DFT results

crystal; symmetry; case; theory; result; lab value
SrThN2; R-3m; -; r2SCAN meta-GGA; "density 7.89 g/cm³; energy above competing phases -177 meV/atom; cohesive energy 5.86 eV/atom"; -
SrCu4P3; P4/mmm; -; r2SCAN+rVV10; "density 5.96 g/cm³; energy above competing phases 5 meV/atom; cohesive energy 4.11 eV/atom; states at Fermi level 0.27 per eV per atom"; -
AuAl31O48; R3; -; PBE0; "density 4.35 g/cm³; energy above competing phases 41 meV/atom"; -
Ge4SiSe6; P1; without spin polarization; r2SCAN+rVV10; "density 4.40 g/cm³; cohesive energy 3.60 eV/atom"; -
BaIn2Sb4; P2_1/c; -; r2SCAN+rVV10; "density 5.45 g/cm³; energy above competing phases 87 meV/atom; cohesive energy 3.09 eV/atom"; BaIn2Sb4 (orthorhombic, Pnma): density 6.327 g/cm³ (calculated from lattice parameters)
Ba6La2In4O15; Cc; -; r2SCAN meta-GGA; "density 6.33 g/cm³; energy above competing phases 32 meV/atom; cohesive energy 5.30 eV/atom"; -
NiGa2; Fm-3m; -; r2SCAN meta-GGA; "density 7.39 g/cm³; cohesive energy 3.76 eV/atom; states at Fermi level 0.391 per eV per atom"; -
MnAl15Sn8O32; P1; -; r2SCAN meta-GGA; "density 4.03 g/cm³; cohesive energy 5.72 eV/atom"; -
AuSiP; R3m; -; r2SCAN meta-GGA; "density 6.98 g/cm³; energy above competing phases -115 meV/atom; cohesive energy 4.06 eV/atom"; -
K3Mn2O8; R-3m; -; r2SCAN meta-GGA; "density 2.95 g/cm³; energy above competing phases -18 meV/atom; cohesive energy 4.17 eV/atom"; -
TiGe; Cmcm; -; r2SCAN+rVV10; "density 6.32 g/cm³; energy above competing phases 33 meV/atom; cohesive energy 5.14 eV/atom; states at Fermi level 0.43 per eV per atom"; TiGe (orthorhombic, Pmm2): density 5.86 g/cm³
Ti2CCl2 MXene; -; -; r2SCAN meta-GGA; "density 3.70 g/cm³; cohesive energy 5.52 eV/atom; states at Fermi level 0.307 per eV per atom"; -
Ti11B24As; R-3m; -; r2SCAN meta-GGA; "density 4.58 g/cm³; energy above competing phases 143 meV/atom; cohesive energy 6.53 eV/atom; states at Fermi level 0.10 per eV per atom"; -
Zr5Hg2In; I4/mmm; -; r2SCAN meta-GGA; "density 9.26 g/cm³; energy above competing phases 8 meV/atom; cohesive energy 4.24 eV/atom; states at Fermi level 0.79 per eV per atom"; -
GeNbTe6; C2/m; -; r2SCAN+D4; "density 6.53 g/cm³; energy above competing phases 27 meV/atom; states at Fermi level 0.45 per eV per atom"; -
CrB-type YGe; -; -; r2SCAN meta-GGA; "density 5.90 g/cm³; energy above competing phases -37 meV/atom; cohesive energy 4.98 eV/atom; states at Fermi level 0.44 per eV per atom"; -